Sc3Cu (space group Pnma), Li substituting for Cu, 1 in 8 by r2SCAN+rVV10 => substitution energy E_sub 1.32 eV
Sc5Au4In (space group P4/mmm) by PET-MAD-S 1.6 (machine-learned potential) => single-crystal elastic constant C44 47.06 GPa, Hill-averaged Poisson ratio 0.327, speed of sound (longitudinal, polycrystalline) 3.850 km/s, isotropic aggregate VS 1.952 km/s, elastic-constant Debye temperature TD 239.5 K
Sr2Pd (space group I4/mcm) by r²SCAN => a 7.514 Å, lattice parameter c 7.153 Å, D_calc 4.633 g/cm3, average distance from each atom to its closest neighbor 3.261 Å, shortest interatomic contact 3.261 Å
Eu-Ir-Sn compound EuIrSn₂ (space group Cmcm), (010)-oriented surface, t_film = 5.5 Å by PBEsol => surface energy 0.83 J/m²
cesium beryllium phosphide (Cs₄BeP₂) (space group R3̄m), (112̄0)-oriented surface, t_film = 9.0 Å by r2SCAN+SOC => computed band gap 0.75 eV
Ni3Sn2Sb (space group Cmcm), (110) surface, 17.7 Å film by LDA (remark: doubtful: it includes the strain energy of another functional's geometry) => surface energy 1.48 J/m²
calcium silver gallium nitride (Ca₂AgGaN) (space group P2₁/m), (001)-oriented surface, t_film = 14.7 Å by HSE12s => WF 2.46 eV
CoSbP (space group P2₁/c) by PET-OMat-S+D3(BJ) (machine-learned potential) => mean atomic volume 15.9 Å^3/atom